1. GeP, 2D sheet: HSE06+D3 computed band gap 2.09 eV
2. CoGeSiV (P2_1/m), SL with (m, n) = (2, 2): HISS computed band gap 0.00 eV